Computed values

crystal, symmetry, case, functional, remark, result
hexagonal La2O3, P-3m1, "Si migration by the interstitial mechanism, path: the lowest for long-range travel within one plane, charge 0", DFT-PBEsol, a rival form or path lies close; not checked against measurements, migration volume (positive if pressure raises the barrier) 3.9 Å³; slope of the migration barrier with tensile biaxial strain in the (001) plane 36 meV/%; slope of the migration barrier with tensile strain under uniaxial stress along [100] (minimum over orientations) -24 meV/%; slope of the migration barrier with tensile strain under uniaxial stress along [100] (maximum over orientations) 63 meV/%
Mo, Im-3m, "He migration by the interstitial mechanism, path: the lowest for long-range travel", RPBE, the same calculation in PBEsol missed its lab check, migration volume (positive if pressure raises the barrier) 0.2 Å³; slope of the migration barrier with tensile biaxial strain in the (110) plane (minimum over orientations) -34 meV/%; slope of the migration barrier with tensile biaxial strain in the (110) plane (maximum over orientations) 9 meV/%; slope of the migration barrier with tensile strain under uniaxial stress along [100] (minimum over orientations) -13 meV/%; slope of the migration barrier with tensile strain under uniaxial stress along [100] (maximum over orientations) 3 meV/%
diamond cubic Si, Fd-3m, "Zn migration by the interstitial mechanism, path: the lowest for long-range travel, charge +2", DFT (r2SCAN), this method missed its lab check, migration volume (positive if pressure raises the barrier) 3.8 Å³; slope of the migration barrier with tensile biaxial strain in the (001) plane -29 meV/%; slope of the migration barrier with tensile strain under uniaxial stress along [110] (minimum over orientations) -20 meV/%; slope of the migration barrier with tensile strain under uniaxial stress along [110] (maximum over orientations) -7 meV/%
C, "Fd-3m, no. 227", "Cl interstitial migration, path: the lowest for long-range travel, charge +1", DFT (r2SCAN), this method missed its lab check, migration volume (positive if pressure raises the barrier) 0.0 Å³; slope of the migration barrier with tensile biaxial strain in the (001) plane (minimum over orientations) -188 meV/%; slope of the migration barrier with tensile biaxial strain in the (001) plane (maximum over orientations) 344 meV/%; slope of the migration barrier with tensile strain under uniaxial stress along [110] (minimum over orientations) -124 meV/%; slope of the migration barrier with tensile strain under uniaxial stress along [110] (maximum over orientations) 277 meV/%